F_O defect in a-In-Ga-Zn-O with a cation ratio of In:Ga:Zn = 2:1:3, site mean; HISS (remark: a learned potential made the glass; not checked against measurements; the sites that gave a value needn't be typical); ΔE_rxn of O vacancy filling (½F₂ reference, charge +2 → +1, E_F = E_C, negative when favored) -5.04 eV
cubic (zinc blende) Al₀.₆₇Sc₀.₃₃N with compensating V_cation and V_N at 4.17% and 4.17% of their respective sublattices, stress-free, Al₃₀Sc₁₆N₄₆ SQS supercell, one configuration; LDA; a lattice parameter 4.491 Å
rutile SnO2 (space group P42/mnm); r²SCAN; on-site force constant of O along the softest direction 4.5 eV/Å²; on-site force constant of O along the intermediate principal axis 16.4 eV/Å²; O self-force constant along the stiffest principal axis 24.6 eV/Å²
gaseous CFBr2I, name: dibromofluoroiodomethane; CCSD(T)//ωB97X-D3(BJ) (remark: not checked against measurements); electron affinity (vertical) 0.71 eV; electron affinity (adiabatic) 1.67 eV; negative-ion vertical detachment energy 2.55 eV
orthorhombic hafnium(IV) oxide (space group #29), missing O atom, charge +1, spin 1/2, on the O site with 3 Hf at a mean 2.10 Å, about C1 symmetry, nucleus: Hf with 6 O at 2.01 to 2.22 Å, 3.95 Å from the atom with the most spin; DD-PBE0 on HSE06 geometries (remark: hardly checked against measurements for such a metal; the electron may be partly the host's own; the orbital term is left out, and may be large; the isotropic part lacks core polarization); isotropic hyperfine coupling constant of ¹⁷⁷Hf 55.0 MHz; axial hyperfine constant b of hafnium-177 with A∥ = a + 2b 7.56 MHz
wurtzite AlN with Sc on 25% of the cation sites, (0001) film at +2% biaxial strain, one quasi-random Al36Sc12N48 cell, single domain; r2SCAN+rVV10 (remark: not checked against measurements); clamped-film piezoelectric coefficient d33,f along the film normal 14.42 pm/V
α-Al2O3 (space group R-3c), vacancy of Al, charge -2, spin 1/2, about C1 symmetry, nucleus: O with 3 Al at 1.87 to 1.99 Å, with the most spin; r2SCAN on HSE06 geometries; ¹⁷O NQCC -11.0 MHz; site spin magnetisation (Voronoi-cell integration) 0.697 electrons
gaseous TeOCl, name: chlorooxotellurium; ωB97X-D3(BJ); distance between Te and O 1.789 Å; distance between Te and Cl 2.325 Å; Cl–Te–O angle 104 deg